Calculated properties

Calculations on tetragonal FLiSSr [P4/nmm] with r2SCAN yield an atomic volume of 17.5 Å³ per atom.
With PBEsol, we obtain for LiAgCl2 [P-4m2] (remark: without LO-TO splitting) a highest phonon wavenumber at q = 0 (without LO–TO splitting) of 322 cm^-1.
Calculations on tetragonal N4Ti4Zr [I4/m] with HSEsol yield a theoretical bandgap of 0.00 eV.
Calculations on monoclinic BaCaO4Pd [P2/m] with r2SCAN+D3(BJ)-ATM (remark: doubtful) yield a static dielectric constant κ of 13.2.
Calculations on orthorhombic CuMgRhZn [Pmmm] with MACE-MPA-0 (machine-learned potential) yield a G_VRH of 47.06 GPa, an E_VRH of 124.4 GPa, a Poisson's ratio (Hill) of 0.322, a polycrystalline longitudinal sound velocity of 4.904 km/s, a transverse acoustic velocity v_T in polycrystalline form of 2.513 km/s and a Debye temperature (elastic) of 345.5 K.
With PBEsol, we obtain for Zr4ZnSnC2 [P-6m2] a heat of formation of -0.73 eV per atom.
Calculations on FeCo4Pd [P3m1] with PBEsol (remark: without LO-TO splitting) yield a highest phonon wavenumber at q = 0 (without LO–TO splitting) of 290 cm^-1.
Calculations on monoclinic Br2ClHRb4 [P2/m] (uniaxially strained by -3% along [001]) with SOGGA yield a total energy per atom referenced to zero strain of 1.538 meV atom⁻¹ and a uniaxial tensile stress (negative in compression) of -0.431 GPa.
With PBEsol, we obtain for Ag2Al5 [C2/m] a Debye temperature (elastic) of 316.8 K.
Calculations on MgLa2ZrO6 [R-3] with MACE-MPA-0 (machine-learned potential) yield a heat of formation of -3.42 eV per atom.
Calculations on AlCV2 MAX phase ((10-10) in-plane biaxial strain of -1.5%, no out-of-plane cell relaxation) with r2SCAN yield a density of states within about 0.2 eV of the Fermi energy of 0.519 states/eV per atom, a total energy per atom referenced to zero strain of 7.680 meV atom⁻¹ and an avg. in-plane stress (+ = tension) of -7.337 GPa.
Calculations on hexagonal Ga2PtRhTi2 [P-6m2] (biaxially strained by +0.8% in the (0001) plane) with HSE06 yield an atomic volume of 14.9 Å³ per atom.
With PET-OMAD-S (machine-learned potential), we obtain for Zr2Ta2Pt [I4/mmm] an atomic volume of 18.5 Å³ per atom.
With GAM, we obtain for tetragonal Cd2Ru [I4/mcm] (in the unit cell of RuSn2) a density of states within about 0.4 eV of the Fermi energy of 0.869 states/eV per atom.
With DD-RSH-CAM, we obtain for CaRhO6I [P312] a theoretical lowest direct bandgap of 5.180 eV.
With rVV10, we obtain for hexagonal MoSe2Te2V [P-6m2] a stiffness matrix element C13 of 14.04 GPa, a stiffness matrix element C33 of 50.28 GPa, a stiffness matrix element C44 of 11.96 GPa, a highest spin magnetic moment among all atomic sites of 0.936 μ_B and a Poisson's ratio (Hill) of 0.277.